Simulation summary

[HSE06] Sr2PtZn (Amm2): calculated Eg = 0.00 eV
[HSE06] AuCsPRb (Ama2, No. 40): calculated Eg = 1.52 eV